Calculated properties

Compound; Symmetry; System; Theory; Remark; Result
monoclinic WMo3SeTe7; Pm; +1% [100] uniaxial strain; PBE+D3(BJ); -; "near-Fermi-level density of states (DOS, window half-width ≈ 0.4 eV) 0.358 states/eV per atom; energy difference ΔE with respect to the unstrained lattice 0.919 meV atom⁻¹; uniaxial tensile stress (negative in compression) 1.243 GPa"
trigonal GaInBN3; P3m1; -; PET-OMAD-S (machine-learned potential); -; cell volume per atom 10.8 Å3/atom
trigonal LiMnTiF6; P321; -; PBE+U; -; cell volume per atom 12.0 Å3/atom
trigonal In2GaP2Sb; P3m1; -; DFT (r2SCAN); -; "hole effective mass (harmonic mean over directions) 0.114 m₀; G_Hill 34.60 GPa; E_VRH 87.70 GPa; C11 117.1 GPa; C12 39.67 GPa"
rhombohedral Li2TaNbO6; R-3; -; PET-MAD-S 1.6 (machine-learned potential); -; cell volume per atom 10.6 Å3/atom
tetragonal IrAl3Cu2; P4mm; at 1.5 GPa; DFT-PBE; -; cell volume per atom 14.3 Å3/atom
rhombohedral LiFe6Ge4; R-3m; -1.5% biaxial strain parallel to (0001); DFT-PBEsol; -; magnetic moment per atom 0.84 μ_B/atom
half-Heusler yttrium platinum bismuth; -; -1.5% biaxial strain parallel to (111); hybrid DFT (HSE06); -; computed energy band gap 0.00 eV
hexagonal tungsten mononitride; P6_3mc; -2.4% biaxial strain parallel to (0001); DFT-PBE; without LO-TO splitting; top zone-centre optical mode 728 cm-1
rhombohedral barium metatitanate; R3m; sheared by +3% between the [0001] and [11-20] axes; rigid-ion Morse (force field); doubtful; "energy difference ΔE with respect to the unstrained lattice 2.733 meV atom⁻¹; shear stress 2.277 GPa"
AgCu3Se2; R-3m; -; DFT-PBEsol; -; E_f -0.01 eV/atom
lacunar spinel Mo4GaSe8; -; -; DFT-PBE; doubtful: it includes the strain energy of another functional's geometry; E_f -0.57 eV/atom